An O atom (bonded to 1 In and 2 Ga; 2.89 Å from the defect) at an O vacancy (charge 0; the missing O was bonded to 1 Ga and 3 Zn; nearest metals Zn at 1.7 Å, Zn at 1.8 Å, Ga at 1.8 Å, Zn at 2.6 Å and In at 3.4 Å) in glassy InGaZnO4 was studied in r²SCAN (remark: not checked against measurements; a learned potential made the glass; with the core hole its sign may differ), where its initial-state O 1s core-level shift (CLS) from the mean O binding energy in the defect-free film equals -0.28 eV and its initial-state oxygen 1s core-electron binding energy minus that of the same atom without the defect equals 0.01 eV.